Al1 B4 Ti3 in P-6m2, #187
functional: PBEsol
atomic volume: 10.6 Å^3/atom

γ-Y2Si2O7 in P21/c, #14
functional: r2SCAN
static εr: 9.2

Al2 Ca1 Ge2 in P-3m1, #164
functional: r2SCAN
shear modulus of elasticity: 47 GPa
modulus of elasticity in tension: 113 GPa

Bi1 Se3 Y1 in Pnma, #62
functional: HSE06+D3
atomic volume: 24.9 Å^3/atom

B1 N4 Zr5 in Cmcm, #63
functional: r2SCAN
shear modulus of elasticity: 146 GPa
modulus of elasticity in tension: 363 GPa

As2 Co1 Mn1 O6 in C2/c, #15
functional: r2SCAN+U
atomic volume: 12.4 Å^3/atom

Na2ZnRhO4 in P2/c
functional: HSE06
remark: the magnetic order is undecided
magnetic moment: 0.00 μB/atom

B4 Hf1 Nb1 in Immm, #71
functional: r2SCAN
volumetric mass density: 9.13 g/cm3
formation energy with respect to competing phases: -3 meV per atom
energy of cohesion: 7.18 eV/atom
DOS(EF): 0.23 per eV per atom

Ba2 Cu1 O4 in I4/mmm, #139
functional: r2SCAN+rVV10
volumetric mass density: 6.53 g/cm3
formation energy with respect to competing phases: 50 meV per atom
energy of cohesion: 4.87 eV/atom
DOS(EF): 0.32 per eV per atom

Bi2 F4 O1(100) in C2/c, #15
functional: band alignment in G0W0 (on r2SCAN's bands)
remark: about 0.9 eV less on a face of like energy
E_vac − E_VBM at the G0W0 level: 9.12 eV
one-shot GW electron affinity at the most stable facet: 2.65 eV

ordered Ta0.125Nb0.875(104) in I4/mmm, #139
functional: r2SCAN
work function φ: 3.82 eV

Mn1 Sc2 Se4 in Fd-3m, #227
functional: r2SCAN
volumetric mass density: 4.45 g/cm3
formation energy with respect to competing phases: -4 meV per atom
energy of cohesion: 4.74 eV/atom

As1 Lu4 S3 in I4/mmm, #139
functional: r2SCAN+rVV10
enthalpy of formation: -2.04 eV/atom

Mo1 O3 Y1 in Pnma, #62, double counting: following, kelvin: 600
functional: r2SCAN+DMFT at 600 K, paramagnetic
largest dynamically screened local magnetic moment along a single axis in the paramagnetic phase (DMFT): 2.67 Bohr magnetons
maximum instantaneous local moment along a single axis (DMFT): 2.86 Bohr magnetons

ordered Ga1.75Al0.25O3 in P-1, #2
functional: derived from a search for surface states (r2SCAN)
semilocal Eg(surface)/Eg(bulk): 96 %

Ge3 Se2 Te1 in C2/m, #12, start: HSE06
functional: G0W0@HSE06
minimum direct energy gap Eg from HSE06-based G₀W₀: 0.52 eV
G0W0 offset of the lowest direct gap above the band gap (HSE06 starting point): 0.20 eV

BaPdAl in Pbcm, (100) surface
functional: r2SCAN
surface energy γ: 0.28 J/m^2

Ba3 Mg1 O9 Ta2 in P-3m1, #164
functional: HSE06
magnetic moment: 0.00 μB/atom

Bi1 Cu1 O1 Te1 in P4/nmm, #129
functional: r2SCAN+rVV10
atomic volume: 19.2 Å^3/atom

Al2 As3 Ga1 in Cc, #9
functional: G0W0@r2SCAN
calculated G0W0 band gap: 2.38 eV

Ge2 Nd1 Ni2(001) in I4/mmm, #139
functional: r2SCAN
adsorption energy E_ads of S at the r2SCAN level: -3.04 eV

B2 Ca1 O4 in P21/c, #14
functional: r2SCAN
volumetric mass density: 3.33 g/cm3
formation energy with respect to competing phases: 28 meV per atom
energy of cohesion: 6.60 eV/atom
experiment: B2 Ca1 O4 (II, Pccn): density 2.885 g/cm³ (high-pressure form)

Tl2Mo2TeO9 in P21/c
functional: HSE06
calculated Eg (direct): 3.24 eV

Ba24 Cu1 Mo7 O48 in P1, #1
functional: r2SCAN
remark: the magnetic order is undecided
largest local moment: 0.53 Bohr magnetons
saturation magnetisation μ_0M_s: 0.01 T
FM stabilisation energy against the most favourable competing order: 0.0 meV per magnetic atom